Relaxed structures from a DFT study of interstitial O near the interface of amorphous ZrO2 on amorphous Al2O3

They can include metastable forms and reference structures, such as a clean host or a free molecule. Learned potentials proposed many of the starting structures, and made any amorphous part.

A periodic cell (Al52O159Zr40, charge -1, net moment 1 μB), relaxed in HSE06:
251
Lattice="11 0 0 0 11 0 0 0 23.5601" pbc="T T T"
Al 3.293 7.102 0.094
O 0.733 4.488 0.187
Zr 0.032 6.529 0.177
Zr 4.639 2.182 0.403
O 7.195 7.295 0.403
Zr 1.102 9.441 0.387
O 9.623 3.066 0.549
O 2.29 0.133 0.561
O 3.727 5.372 0.561
Zr 8.142 1.767 0.801
Zr 8.091 8.925 1.037
O 10.126 8.258 1.055
Zr 4.524 9.932 1.071
O 1.663 7.52 1.296
O 8.632 10.923 1.352
O 4.392 7.683 1.456
O 7.398 5.011 1.593
O 0.906 1.955 1.676
O 6.349 9.783 1.75
O 4.354 0.991 1.972
O 4.988 3.594 2
Zr 5.292 5.697 1.956
O 10.274 5.835 2.112
Zr 0.068 3.813 2.228
O 0.748 9.81 2.369
O 6.959 1.554 2.529
Zr 2.105 0.542 2.715
O 3.305 9.786 2.667
Zr 10.649 8.029 3.075
O 8.536 8.906 3.093
Zr 2.98 7.841 3.271
O 1.54 4.217 3.397
Zr 8.284 5.316 3.398
O 3.889 6.025 3.428
O 6.634 6.673 3.385
Zr 7.474 10.754 3.485
Zr 5.247 2.32 3.572
O 9.508 3.607 3.561
O 1.241 7.073 4.008
O 9.165 0.733 4.067
O 3.328 1.552 4.067
O 6.963 3.878 4.162
O 1.054 0.69 4.45
O 9.42 6.91 4.37
O 6.089 9.509 4.423
O 4.482 3.822 4.711
Zr 2.766 4.877 4.839
Zr 7.509 7.925 4.837
Zr 8.418 2.465 4.989
O 10.875 8.939 4.968
O 6.613 1.347 5.05
O 3.528 8.361 5.095
O 8.428 9.778 5.544
Zr 10.42 10.842 5.462
O 7.594 5.95 5.646
Zr 2.447 1.307 5.886
Zr 5.935 4.702 5.975
O 2.048 3.305 6.078
Zr 0.023 7.121 6.072
Zr 4.852 9.393 6.13
O 4.257 0.363 6.218
O 9.989 1.833 6.239
O 1.721 5.88 6.333
O 10.372 5.175 6.413
O 4.209 5.78 6.527
O 7.843 3.509 6.608
O 6.596 8.293 6.623
O 1.373 10.874 6.805
O 5.087 3.177 7.111
Zr 5.844 1.362 7.493
Zr 8.576 5.278 7.526
O 1.162 8.084 7.452
Zr 7.89 9.714 7.529
O 9.971 10.384 7.468
Zr 0.833 4.175 7.551
O 9.399 7.362 7.606
O 7.86 0.81 7.725
O 6.531 5.232 7.935
Zr 2.93 6.853 7.853
O 3.819 8.713 7.93
O 5.888 10.303 7.907
O 0.965 2.196 8.245
Zr 9.738 1.607 8.292
Zr 0.724 9.839 8.422
O 9.952 3.805 8.461
O 3.992 0.934 8.775
O 1.453 5.627 8.823
Zr 5.098 4.229 8.961
O 3.215 3.511 9.148
O 6.192 2.415 9.245
O 4.299 6.118 9.35
O 8.377 9.29 9.475
Zr 4.32 10.012 9.503
O 10.7 0.353 9.633
O 8.659 5.665 9.571
Zr 2.374 1.848 9.702
O 2.185 10.424 9.788
Zr 9.424 7.523 9.931
O 0.129 8.595 10.046
O 9.053 2.216 10.142
O 2.455 7.534 10.185
O 5.8 8.538 10.163
O 0.906 3.898 10.653
Zr 9.6 4.106 10.657
O 5.787 10.992 10.651
Zr 1.57 5.856 10.941
O 5.513 4.068 11.035
Zr 4.503 7.254 11.008
Zr 5.684 1.922 11.123
Zr 7.256 9.667 11.168
O 10.53 6.14 11.293
O 3.744 1.744 11.415
Zr 10.151 0.901 11.501
Zr 1.621 9.133 11.516
O 3.72 9.168 11.457
O 1.318 1.496 11.629
O 8.403 7.938 11.603
O 8.147 0.425 11.923
O 8.174 4.418 12.088
Al 6.473 4.837 12.247
O 3.267 5.953 12.164
O 6.154 6.573 12.179
O 10.243 2.82 12.282
Al 0.949 3.224 12.302
O 10.956 10.142 12.305
O 1.244 7.42 12.719
Al 2.749 1.261 12.844
O 6.435 2.177 12.969
O 0.831 4.875 13.121
Al 7.492 7.389 13.108
O 6.903 9.147 13.145
Al 10.764 6.371 13.21
O 2.106 10.522 13.356
Al 8.061 1.383 13.528
O 2.204 2.873 13.534
O 8.95 6.33 13.64
O 4.226 0.671 13.794
O 9.786 0.789 13.816
Al 2.856 6.588 13.79
O 6.578 4.662 14.014
Al 8.345 4.593 14.13
Al 0.282 10.7 14.059
O 3.503 8.228 14.175
Al 5.576 1.573 14.416
O 8.613 2.863 14.434
Al 3.551 10.054 14.415
O 4.436 5.948 14.643
O 6.978 0.501 14.704
Al 1.541 4.058 14.82
Al 6.803 9.733 14.817
O 6.718 7.407 14.928
O 0.045 6.592 15.044
O 0.804 1.179 15.091
Al 10.197 2.162 15.056
O 2.096 5.767 15.222
Al 4.877 7.615 15.222
Al 5.41 4.672 15.307
O 10.744 9.611 15.338
O 10.837 3.841 15.404
O 5.14 9.532 15.446
O 5.183 2.885 15.537
O 8.158 9.251 15.829
O 8.421 5.247 15.927
O 3.009 10.793 15.939
Al 2.138 1.324 16.229
O 2.367 3.156 16.156
Al 8.057 7.429 16.18
O 9.569 1.237 16.444
Al 10.27 5.368 16.46
Al 9.314 10.436 16.529
Al 0.006 8.409 16.628
O 9.701 7.228 16.783
O 4.235 7.392 16.872
Al 2.285 6.279 16.978
O 5.858 4.896 17.052
Al 4.301 10.345 17.172
O 5.249 0.783 17.323
Al 5.483 2.453 17.292
O 1.593 7.935 17.323
O 7.232 2.856 17.486
Al 7.689 4.647 17.468
O 0.716 5.545 17.482
Al 8.477 1.659 17.723
O 7.192 7.216 17.718
O 10.407 9.781 17.763
O 8.012 10.979 17.825
O 2.444 1.536 17.934
Al 2.514 3.378 17.945
O 3.187 5.152 18.025
O 9.581 4.417 18.06
Al 5.488 7.664 18.067
O 5.494 9.399 18.227
O 2.939 10.082 18.4
O 4.392 3.156 18.577
Al 4.893 4.965 18.62
Al 2.075 8.668 18.87
Al 6.903 10.214 18.916
O 1.139 3.562 19.099
Al 0.111 5.064 19.141
O 7.589 5.118 19.202
O 9.091 2.078 19.285
O 5.191 6.568 19.382
Al 7.984 6.954 19.43
Al 10.666 10.401 19.395
Al 2.628 0.515 19.458
O 9.7 6.804 19.724
O 7.679 8.843 19.709
O 0.815 0.66 19.759
Al 8.802 3.853 19.75
O 0.616 8.984 19.833
O 1.107 6.23 20.141
O 2.989 7.944 20.182
O 6.665 0.425 20.262
Al 0.944 2.355 20.384
O 5.326 4.412 20.448
O 2.705 2.021 20.457
O 9.421 10.817 20.545
Al 3.951 3.208 20.579
Al 10.987 7.533 20.61
Al 8.231 1.294 20.685
O 10.257 4.172 20.734
O 3.698 10.637 20.774
O 7.794 3.051 21.016
Al 2.663 6.31 21.005
O 7.207 6.94 21.123
Al 5.671 6.063 21.176
O 2.963 4.525 21.34
Al 5.244 0.26 21.432
Al 7.231 8.666 21.412
Al 3.923 8.877 21.398
O 5.03 2.208 21.604
O 5.636 9.345 21.652
Al 6.353 3.452 21.842
O 4.284 6.94 21.941
O 0.443 2.408 22.118
O 0.074 8.029 22.317
Al 9.506 10.653 22.297
O 8.453 1.043 22.459
Al 10.326 3.826 22.579
O 6.363 5.063 22.586
O 8.397 9.312 22.562
O 1.935 6.325 22.671
O 9.407 5.462 22.959
Al 2.481 4.521 23.109
O 3.119 8.899 23.082
O 0.048 10.926 23.059
O 5.083 0.297 23.214
O 2.775 2.753 23.43
Al 1.26 1.527 23.496
O 6.564 2.678 23.494
Al 7.726 5.698 23.517

A periodic cell (Al52O159Zr40, charge -2), relaxed in HSE06:
251
Lattice="11 0 0 0 11 0 0 0 23.5601" pbc="T T T"
Al 3.262 7.122 0.106
O 0.713 4.502 0.185
Zr 0.014 6.547 0.18
Zr 4.66 2.204 0.432
O 7.147 7.298 0.399
Zr 1.11 9.461 0.419
O 2.301 0.142 0.582
O 9.618 3.073 0.556
O 3.716 5.409 0.575
Zr 8.145 1.758 0.809
O 10.12 8.285 1.067
Zr 8.056 8.922 1.075
Zr 4.5 9.94 1.06
O 1.659 7.537 1.284
O 4.38 7.74 1.431
O 8.611 10.916 1.371
O 7.392 5.036 1.6
O 0.89 1.965 1.698
O 6.322 9.793 1.768
Zr 5.306 5.745 1.927
O 4.325 1.041 1.994
O 4.988 3.638 1.98
O 10.227 5.866 2.12
Zr 0.023 3.831 2.211
O 0.771 9.806 2.402
O 6.919 1.583 2.485
O 3.316 9.837 2.672
Zr 2.107 0.59 2.771
Zr 10.637 8.05 3.083
O 8.511 8.944 3.108
O 1.57 4.348 3.188
O 6.629 6.738 3.34
Zr 2.974 7.916 3.269
Zr 8.262 5.359 3.419
O 3.919 6.126 3.406
Zr 7.407 10.805 3.473
Zr 5.194 2.367 3.584
O 9.472 3.64 3.578
O 1.252 7.079 3.986
O 9.102 0.769 4.089
O 3.324 1.557 4.131
O 6.906 3.903 4.167
O 0.984 0.795 4.428
O 9.403 6.965 4.379
O 6.052 9.573 4.447
O 4.37 3.886 4.667
Zr 2.67 5.018 4.728
Zr 7.466 7.978 4.832
O 6.55 1.371 4.968
Zr 8.352 2.499 4.98
O 10.881 8.983 4.958
O 3.475 8.462 5.095
Zr 10.389 10.881 5.462
O 7.557 5.959 5.561
O 8.434 9.759 5.566
O 1.832 3.441 5.745
Zr 5.795 4.782 5.926
Zr 2.337 1.444 5.967
Zr 10.972 7.181 6.08
O 10.002 1.91 6.229
Zr 4.783 9.472 6.176
O 1.645 5.954 6.298
O 4.131 0.445 6.355
O 10.294 5.235 6.35
O 4.132 5.894 6.439
O 7.843 3.497 6.643
O 6.539 8.321 6.612
O 1.257 10.918 6.697
O 5.001 3.284 7.144
Zr 0.823 4.192 7.381
Zr 8.504 5.302 7.433
O 1.134 8.134 7.454
Zr 7.815 9.742 7.527
O 9.892 10.499 7.518
O 7.743 0.845 7.608
Zr 5.707 1.426 7.6
O 9.355 7.364 7.6
O 6.455 5.384 7.758
Zr 2.89 6.905 7.861
O 5.854 10.327 7.926
O 1.653 2.343 7.974
O 3.806 8.769 7.952
Zr 9.505 1.661 8.209
O 10.026 3.763 8.434
Zr 0.715 9.956 8.383
O 1.726 5.381 8.714
O 4.162 0.969 9.002
Zr 5.232 4.369 9.014
O 6.312 2.528 9.202
O 4.327 6.163 9.426
O 10.916 0.782 9.484
O 8.3 5.646 9.465
O 8.297 9.311 9.45
Zr 4.34 10.025 9.602
O 3.777 3.246 9.744
O 2.162 10.486 9.748
Zr 9.374 7.477 9.836
Zr 2.31 1.917 9.89
O 10.963 8.782 9.853
O 2.375 7.517 10.042
O 8.85 2.207 10.062
O 5.746 8.575 10.286
O 10.54 5.82 10.436
Zr 9.293 4.15 10.538
O 5.85 0.052 10.719
O 1.506 3.743 10.725
Zr 5.37 2.033 10.939
Zr 1.522 5.824 10.854
O 5.683 4.17 11.06
Zr 4.419 7.273 11.128
Zr 7.274 9.701 11.193
Zr 10.151 1.006 11.403
Zr 1.479 9.142 11.391
O 3.595 9.147 11.453
O 3.586 1.429 11.556
O 8.417 7.86 11.554
O 1.186 1.489 11.847
O 8.232 0.405 11.917
O 10.226 2.981 12
O 0.609 7.472 12.022
O 8.197 4.629 12.185
O 10.899 10.202 12.2
Al 0.926 3.335 12.33
Al 6.477 4.93 12.344
O 3.041 6.234 12.339
O 6.116 6.651 12.285
O 6.314 2.122 12.836
O 0.647 5.04 12.9
Al 2.611 1.218 13.01
Al 7.559 7.427 13.124
O 7.036 9.179 13.192
Al 10.874 6.571 13.343
Al 8.018 1.418 13.432
O 2.041 10.448 13.406
O 2.141 2.951 13.608
O 9.851 0.901 13.721
O 9.098 6.429 13.76
O 4.083 0.701 14.002
Al 0.26 10.724 13.967
Al 8.395 4.636 14.122
O 6.615 4.662 14.078
Al 2.772 6.582 14.105
O 3.547 8.221 14.246
O 8.655 2.893 14.32
Al 5.537 1.583 14.35
O 0.972 7.297 14.536
Al 3.509 10.007 14.472
O 6.985 0.554 14.663
O 4.479 5.965 14.66
O 6.825 7.369 14.928
Al 6.887 9.787 14.859
Al 10.18 2.136 15.037
O 0.831 1.161 15.12
Al 1.646 3.819 15.079
Al 4.983 7.622 15.212
Al 5.412 4.673 15.337
O 10.75 9.649 15.286
O 10.872 3.821 15.43
O 2.257 5.418 15.438
O 5.221 9.537 15.447
O 5.2 2.887 15.525
O 8.246 9.231 15.854
O 8.436 5.121 15.968
Al 0.348 8.124 15.994
O 2.931 10.566 16.045
Al 8.22 7.394 16.11
O 2.427 2.912 16.34
Al 2.092 1.094 16.372
O 9.51 1.223 16.387
O 9.965 7.041 16.369
Al 10.199 5.14 16.618
Al 9.46 10.377 16.557
O 4.43 7.398 16.875
O 5.843 4.873 17.09
Al 2.217 6.066 17.101
O 1.661 7.781 17.244
Al 4.337 10.207 17.202
O 5.148 0.731 17.285
Al 5.453 2.38 17.268
O 7.198 2.783 17.511
Al 7.63 4.575 17.491
O 0.656 5.399 17.576
Al 8.464 1.584 17.723
O 7.396 7.156 17.698
O 10.579 10.014 17.797
O 8.024 10.913 17.839
Al 5.666 7.623 18.046
O 2.36 1.356 18.078
Al 2.542 3.185 18.112
O 9.536 4.282 18.097
O 3.167 5.082 18.208
O 5.595 9.354 18.256
O 3.003 9.955 18.479
O 4.405 3.082 18.599
Al 4.905 4.933 18.665
Al 2.041 8.568 18.806
Al 6.988 10.139 18.97
O 1.109 3.451 19.194
O 7.576 5.045 19.227
O 9.086 2.002 19.295
Al 0.084 4.972 19.264
O 5.325 6.553 19.38
Al 8.012 6.863 19.467
Al 10.716 10.368 19.455
Al 2.669 0.375 19.564
O 9.734 6.676 19.677
Al 8.77 3.764 19.763
O 7.719 8.745 19.764
O 0.603 8.875 19.803
O 0.897 0.518 20.022
O 1.099 6.141 20.194
O 2.975 7.867 20.161
O 6.689 0.353 20.3
O 2.77 1.97 20.483
Al 1.012 2.238 20.476
O 5.317 4.396 20.461
Al 3.975 3.183 20.636
Al 10.978 7.461 20.599
O 9.428 10.759 20.58
Al 8.243 1.231 20.702
O 10.189 4.152 20.77
O 3.743 10.576 20.833
O 7.768 2.98 21.014
Al 2.665 6.267 21.016
Al 5.691 6.041 21.188
O 7.27 6.862 21.188
O 2.972 4.49 21.387
Al 3.935 8.803 21.381
Al 5.286 0.202 21.475
Al 7.25 8.593 21.471
O 5.054 2.185 21.639
O 5.654 9.281 21.692
Al 6.366 3.423 21.867
O 4.293 6.919 21.931
O 0.459 2.409 22.164
O 0.004 7.987 22.295
Al 9.509 10.617 22.33
O 8.469 1.018 22.477
Al 10.321 3.829 22.596
O 6.343 5.034 22.607
O 8.389 9.291 22.607
O 1.93 6.328 22.677
O 9.393 5.464 22.973
Al 2.476 4.529 23.149
O 3.099 8.897 23.06
O 0.038 10.917 23.101
O 5.124 0.3 23.246
Al 1.278 1.541 23.542
O 6.589 2.679 23.509
O 2.783 2.763 23.469
Al 7.713 5.706 23.514

A periodic cell (Al52O159Zr40, charge -1, net moment 1 μB), relaxed in HSE06:
251
Lattice="11 0 0 0 11 0 0 0 23.5601" pbc="T T T"
Al 3.295 7.098 0.076
O 0.745 4.482 0.19
Zr 0.038 6.522 0.173
Zr 4.657 2.17 0.399
O 7.174 7.263 0.438
Zr 1.108 9.435 0.368
O 2.298 0.128 0.54
O 3.74 5.375 0.549
O 9.633 3.054 0.553
Zr 8.155 1.748 0.786
O 10.123 8.253 1.044
Zr 8.079 8.907 1.027
Zr 4.529 9.92 1.049
O 1.665 7.514 1.286
O 4.392 7.685 1.439
O 8.63 10.909 1.366
O 7.409 4.993 1.596
O 0.922 1.958 1.668
O 6.35 9.774 1.733
Zr 5.311 5.709 1.943
O 4.363 0.983 1.96
O 4.999 3.6 1.993
O 10.274 5.827 2.11
Zr 0.075 3.814 2.235
O 0.754 9.812 2.351
O 6.959 1.558 2.504
O 3.308 9.783 2.645
Zr 2.119 0.542 2.693
Zr 10.646 8.056 3.064
O 8.544 8.907 3.083
Zr 2.983 7.845 3.258
O 1.546 4.228 3.403
Zr 8.297 5.325 3.391
O 3.899 6.033 3.421
O 6.647 6.682 3.376
Zr 7.496 10.77 3.467
Zr 5.264 2.333 3.563
O 9.52 3.622 3.573
O 9.18 0.771 4.047
O 3.337 1.572 4.038
O 1.236 7.095 4.011
O 6.97 3.893 4.164
O 1.06 0.713 4.419
O 9.431 6.924 4.368
O 6.1 9.523 4.394
O 4.489 3.826 4.722
Zr 2.78 4.888 4.84
Zr 7.518 7.942 4.825
O 6.629 1.361 5.027
Zr 8.417 2.487 4.994
O 10.87 8.974 4.95
O 3.541 8.388 5.07
Zr 10.424 10.88 5.441
O 8.424 9.822 5.521
O 7.596 5.976 5.65
Zr 2.459 1.34 5.849
Zr 5.939 4.721 5.984
Zr 0.054 7.14 6.037
O 2.045 3.322 6.09
Zr 4.864 9.433 6.097
O 4.26 0.401 6.21
O 9.987 1.857 6.247
O 1.748 5.907 6.325
O 10.39 5.211 6.421
O 4.231 5.803 6.543
O 7.854 3.541 6.614
O 6.604 8.328 6.607
O 1.355 10.938 6.778
O 5.098 3.204 7.128
O 1.183 8.139 7.397
Zr 5.839 1.394 7.532
Zr 8.578 5.319 7.522
Zr 7.889 9.749 7.513
O 9.958 10.411 7.45
Zr 0.845 4.218 7.567
O 9.389 7.399 7.611
O 7.857 0.849 7.745
O 6.529 5.258 7.944
Zr 2.951 6.908 7.859
O 3.848 8.755 7.88
O 5.892 10.327 7.899
Zr 9.73 1.666 8.305
O 0.939 2.249 8.295
Zr 0.696 9.871 8.366
O 9.955 3.869 8.477
O 4.025 0.968 8.784
O 1.425 5.724 8.796
Zr 5.099 4.274 8.979
O 3.198 3.554 9.109
O 6.201 2.463 9.274
O 4.29 6.133 9.413
O 8.338 9.322 9.473
Zr 4.326 10.018 9.486
O 10.655 0.391 9.639
O 8.613 5.709 9.569
Zr 2.399 1.887 9.69
O 2.175 10.504 9.712
Zr 9.386 7.57 9.904
O 0.113 8.616 9.969
O 2.519 7.67 10.053
O 9.055 2.299 10.168
O 5.767 8.572 10.207
O 5.786 0.024 10.631
O 0.895 4.071 10.679
Zr 9.595 4.206 10.673
Zr 1.517 6.05 10.877
Zr 5.697 1.941 11.143
O 5.491 4.085 11.072
Zr 4.444 7.302 11.078
Zr 7.246 9.704 11.181
O 10.44 6.191 11.296
O 3.749 1.775 11.419
Zr 1.6 9.317 11.414
Zr 10.139 1.028 11.502
O 3.689 9.256 11.487
O 1.315 1.615 11.616
O 8.378 7.959 11.611
O 8.127 0.481 11.925
O 8.155 4.498 12.148
O 3.112 6.175 12.232
O 6.109 6.59 12.232
O 10.271 2.968 12.312
Al 0.97 3.398 12.31
Al 6.436 4.86 12.287
O 10.935 10.251 12.251
O 1.107 7.607 12.39
Al 2.73 1.337 12.845
O 6.417 2.179 13.013
Al 7.463 7.419 13.111
O 0.87 5.098 13.194
Al 10.697 6.565 13.184
O 6.889 9.167 13.155
O 2.076 10.578 13.332
O 2.216 2.981 13.522
Al 8.043 1.379 13.558
O 8.948 6.405 13.745
O 4.186 0.692 13.804
O 9.797 0.862 13.774
Al 2.223 6.835 13.785
Al 0.272 10.766 14.012
Al 8.339 4.598 14.126
O 6.553 4.652 14.057
O 3.365 8.203 14.223
Al 5.569 1.521 14.433
O 8.605 2.874 14.448
Al 3.506 10.056 14.398
O 6.97 0.46 14.722
O 4.488 5.81 14.69
O 0.6 7.206 14.661
Al 1.631 4.084 14.867
O 6.662 7.393 14.92
Al 6.798 9.679 14.853
Al 10.204 2.192 15.044
O 0.823 1.238 15.053
Al 4.79 7.583 15.186
O 2.475 5.675 15.265
O 10.729 9.695 15.296
O 10.865 3.913 15.377
Al 5.461 4.534 15.404
O 5.093 9.493 15.405
O 5.207 2.781 15.621
O 8.189 9.179 15.817
O 3.001 10.788 15.941
O 8.387 5.155 15.956
Al 8.119 7.341 16.102
Al 0.182 8.175 16.14
Al 2.117 1.301 16.249
O 2.38 3.126 16.192
O 9.588 1.228 16.416
O 9.83 7.068 16.515
Al 9.391 10.367 16.529
Al 10.23 5.227 16.573
O 4.248 7.285 16.859
Al 2.401 6.254 17.016
O 5.855 4.843 17.116
O 1.63 7.884 17.241
Al 4.271 10.288 17.183
O 5.265 0.685 17.444
Al 5.504 2.35 17.381
O 0.775 5.48 17.428
O 7.243 2.807 17.534
Al 7.657 4.613 17.509
Al 8.508 1.606 17.714
O 7.277 7.123 17.672
O 10.453 9.795 17.764
O 8.01 10.942 17.782
O 2.441 1.501 17.952
Al 2.526 3.338 17.984
Al 5.553 7.577 18.009
O 9.61 4.378 18.085
O 3.204 5.112 18.127
O 5.5 9.305 18.154
O 2.921 10.041 18.394
O 4.405 3.099 18.616
Al 4.91 4.913 18.684
Al 2.017 8.631 18.811
Al 6.87 10.193 18.85
O 1.134 3.525 19.111
Al 0.142 5.04 19.149
O 7.615 5.072 19.236
O 9.119 2.035 19.284
O 5.269 6.538 19.37
Al 7.993 6.924 19.429
Al 10.668 10.369 19.374
Al 2.62 0.472 19.47
O 9.714 6.774 19.678
O 7.641 8.807 19.661
O 0.817 0.623 19.792
Al 8.819 3.801 19.772
O 0.622 8.957 19.848
O 1.107 6.207 20.131
O 2.988 7.906 20.122
O 6.663 0.381 20.239
Al 0.944 2.314 20.397
O 2.704 1.988 20.47
O 5.324 4.394 20.468
O 9.414 10.768 20.536
Al 3.945 3.175 20.603
Al 10.98 7.511 20.594
Al 8.233 1.24 20.669
O 10.262 4.154 20.747
O 3.705 10.609 20.755
O 7.789 2.996 21.002
Al 2.669 6.292 20.983
O 7.24 6.93 21.139
Al 5.698 6.054 21.18
O 2.959 4.505 21.336
Al 5.249 0.229 21.419
Al 7.228 8.666 21.374
Al 3.915 8.845 21.353
O 5.041 2.183 21.603
O 5.628 9.319 21.637
Al 6.365 3.428 21.838
O 4.288 6.924 21.91
O 0.45 2.395 22.128
O 0.052 8 22.304
Al 9.509 10.615 22.282
O 8.457 1.008 22.45
Al 10.34 3.815 22.59
O 6.385 5.043 22.578
O 8.379 9.288 22.554
O 1.941 6.317 22.655
O 9.414 5.448 22.962
Al 2.491 4.518 23.107
O 3.114 8.884 23.051
O 0.042 10.901 23.052
O 5.093 0.283 23.2
O 2.794 2.75 23.425
Al 1.281 1.53 23.493
O 6.578 2.666 23.488
Al 7.737 5.682 23.521
